Computed values

crystal; space group; system; method; remark; result; experiment
MgNd₂BaO₅; Immm; -; r²SCAN; -; volume 15 Å3/atom; -
MnCrO2(OH)2; Cc; -; r²SCAN+U; -; "site magnetic moment (max.) 3.33 μB; spontaneous magnetization 0.18 T; energy change from FM to the most stable non-FM ordering -21 meV per magnetic atom"; -
LaPd3Al2; P6/mmm; -; r²SCAN; -; "ρ_calc 7.75 g/cm³; E_hull (compound itself excluded from the hull) 11 meV per atom; E_coh 4.80 eV per atom; D(EF) 0.50 per eV per atom"; -
SnSc₃B₅; P6̄m2; -; GGA-PBE; -; "G-modulus 113 GPa; Young's modulus (Y) 267 GPa"; -
Mo₂Cs₃Br₉; R3m; -; r²SCAN; -; "site magnetic moment (max.) 2.14 μB; spontaneous magnetization 0.14 T"; -
PtCuO₂; Pmmm; -; r²SCAN; -; E_f -0.6 eV per atom; -
OsCs₂F₆; P3̄m1; -; r²SCAN; -; E_f -2.5 eV per atom; -
EuBr₃; Cmcm; -; r²SCAN; -; "ρ_calc 5.20 g/cm³; E_hull (compound itself excluded from the hull) 28 meV per atom; E_coh 3.38 eV per atom; D(EF) 0.81 per eV per atom"; density = 5.4 g/cm³ (orthorhombic)
Au₂WNb₂; I4/mmm; -; r²SCAN; -; net magnetization 0.0 μB/atom; -
FrCsSe2; P-62m; -; the RPA on the volume (on PBEsol's orbitals); -; RPA equilibrium volume 45.26 Å3/atom; -
Al₂VO₈P; I4̄; -; r²SCAN+U; -; volume 17 Å3/atom; -
Co₂KO₄; C2/m; -; r²SCAN; the magnetic order is undecided; net magnetization 0.1 μB/atom; -
RaKCl₃; Cmcm; -; r²SCAN+rVV10; -; volume 33 Å3/atom; -
Y₃LuO₆; R3̄; -; r²SCAN; -; E_f -3.9 eV per atom; -
12R-Ru₃ZrBa₄O₁₂; -; -; r²SCAN; -; "ρ_calc 6.72 g/cm³; E_hull (compound itself excluded from the hull) -7 meV per atom; E_coh 5.78 eV per atom"; -
Y3Ni3AsP2; P-62m; -; GGA-PBE; -; "ρ_calc 6.34 g/cm³; E_hull (compound itself excluded from the hull) 158 meV per atom; E_coh 5.12 eV per atom; D(EF) 0.25 per eV per atom"; -
ScCuK₂Cl₆; P2₁; no spin; r²SCAN+rVV10; -; "ρ_calc 2.68 g/cm³; E_coh 3.88 eV per atom"; -
Ni3PbC; Pm-3m; -; r²SCAN; -; "ρ_calc 10.95 g/cm³; E_hull (compound itself excluded from the hull) 225 meV per atom; E_coh 4.65 eV per atom; D(EF) 0.63 per eV per atom"; -
Fe₅Na₄O₁₀; P1̄; -; r²SCAN+U; the magnetic order is undecided; net magnetization 0.0 μB/atom; -
tetragonal WO₃; P4/ncc; -; r²SCAN; -; "ρ_calc 7.11 g/cm³; E_hull (compound itself excluded from the hull) 5 meV per atom; E_coh 6.43 eV per atom"; WO3 (P21/c): density = 7.3 g/cm³, cohesive energy = 2439.8 kJ/mol (enthalpy of atomisation at 298.15 K)
TiZnK₂O₄; I4̄; -; r²SCANh; -; net magnetization 0.0 μB/atom; -
PtScGe; P6₃/mmc; -; r²SCAN; -; "ρ_calc 10.00 g/cm³; E_coh 5.62 eV per atom; D(EF) 0.406 per eV per atom"; -
PdHgS₂; Pnnm; -; HSE; -; calculated minimum direct band gap 2.21 eV; -
P2Br7Cl11; P1; -; r²SCAN+D4; -; net magnetization 0.0 μB/atom; -